{"compound": "orthorhombic FeSe2", "system": "V_Fe defect, under the most favorable growth conditions for the defect", "method": "r2SCAN with HSE06 band edges", "remark": "further charges may be stable", "formation energy E_f of the defect with charge +1 for a Fermi level at the top of the valence band [eV]": 0.52, "formation energy E_f of the defect with charge 0 for a Fermi level at the top of the valence band [eV]": 0.93, "formation energy E_f of the defect with charge -1 for a Fermi level at the top of the valence band [eV]": 1.67, "formation energy E_f of the defect with charge -2 for a Fermi level at the top of the valence band [eV]": 2.54}